Simulation summary

With r²SCAN+rVV10, we obtain for a gain peak (mostly the umbrella of CH3 bonded to C) in the infrared difference spectrum (after less before, reacting groups only, field normal to the surface, 20 cm-1 line width) of the step O-SiMe3* + [AlMe2(OiPr)]2 → O-Al2Me3(OiPr)2* + SiMe4 (earlier: SiMe3(NMe2) binds at O-H and loses NMe2 as HNMe2) on α-cristobalite SiO2(101) surface with 4.9 single silanol groups per nm² (1.6 nm² surface cell) (remark: such values missed their lab check in r2SCAN+rVV10; the product may have lower forms) an ω_harm of 1390 cm⁻¹.